Calculated properties

FePO4 (space group Pna2_1) by r2SCAN+U => c_V(298 K) 0.646 kJ/(kg K)
CsHoCdTe3 (space group Cmcm) by r2SCAN+rVV10 => c_V(298 K) 0.185 kJ/(kg K)
CaLu2O4 (space group Pnma) by r2SCAN => c_V(298 K) 0.317 kJ/(kg K)
ordered BaTe0.8Se0.2 (space group Immm) by r2SCAN+rVV10 => c_V(298 K) 0.193 kJ/(kg K)
MoTeSe (space group R3m) by r2SCAN+rVV10 => c_V(298 K) 0.230 kJ/(kg K)
Be3(PO4)2·2H2O (space group C2/c) by r2SCAN => c_V(298 K) 0.974 kJ/(kg K)
Be3Al2Si6O18 (space group P6/mcc) by r2SCAN => c_V(298 K) 0.792 kJ/(kg K)
chalcopyrite CuBSe2 (space group I-42d) by r2SCAN => c_V(298 K) 0.366 kJ/(kg K)
Cs3LaY2S6 (space group C2/m) by r2SCAN+rVV10 => c_V(298 K) 0.312 kJ/(kg K)
SrAsO3 (space group P1) by r2SCAN => c_V(298 K) 0.461 kJ/(kg K)
Al2GeO5 (space group Cmcm) by r2SCAN => c_V(298 K) 0.642 kJ/(kg K)
Y3Si6N11 (space group P4bm) by r2SCAN => c_V(298 K) 0.518 kJ/(kg K)
ZnSnGe2O6 (space group C2/c) by r2SCAN => c_V(298 K) 0.447 kJ/(kg K)
Y3O3S (space group R-3) by r2SCAN => c_V(298 K) 0.421 kJ/(kg K)
TeO2 (space group Ima2) by r2SCAN => c_V(298 K) 0.371 kJ/(kg K)
CsMnCl3 (space group R-3m) by r2SCAN+U+rVV10 => c_V(298 K) 0.407 kJ/(kg K)
Zn3V2O8 (space group Cmce) by r2SCAN => c_V(298 K) 0.575 kJ/(kg K)
Ca7CuPt2O12 (space group C2) by r2SCAN => c_V(298 K) 0.478 kJ/(kg K)
CuAlTeSe (space group I2_12_12_1) by r2SCAN => c_V(298 K) 0.313 kJ/(kg K)
1T-ZrSe2 (space group P-3m1) by r2SCAN+rVV10 => c_V(298 K) 0.286 kJ/(kg K)
Cu3TaSe2S2 (space group Cmm2) by r2SCAN => c_V(298 K) 0.311 kJ/(kg K)
BaCuFeF7 (space group Cc) by r2SCAN+U => c_V(298 K) 0.551 kJ/(kg K)
PbZnF6 (space group R-3) by r2SCAN => c_V(298 K) 0.446 kJ/(kg K)
Rb3FeO3 (space group C2/m) by r2SCAN+U => c_V(298 K) 0.428 kJ/(kg K)
Ba3ZnB5O10(PO4) (space group Pmn21) by r2SCAN => c_V(298 K) 0.466 kJ/(kg K)
MgGa2SnN4 (space group I-42m) by r2SCAN => c_V(298 K) 0.422 kJ/(kg K)
ordered Cd0.2Zn0.8Te0.8S0.2 (space group Imm2) by r2SCAN+rVV10 => c_V(298 K) 0.260 kJ/(kg K)
ordered Ba0.75Ca0.25Se (space group Cmmm) by r2SCAN+rVV10 => c_V(298 K) 0.253 kJ/(kg K)
Zr3GeO8 (space group I-42m) by r2SCAN => c_V(298 K) 0.463 kJ/(kg K)
KNb(PO4)2 (space group C2/c) by r2SCAN => c_V(298 K) 0.621 kJ/(kg K)
CoB4O7 (space group Cmcm) by r2SCAN+U => c_V(298 K) 0.697 kJ/(kg K)
CsBiMo2O8 (space group P-3) by r2SCAN => c_V(298 K) 0.355 kJ/(kg K)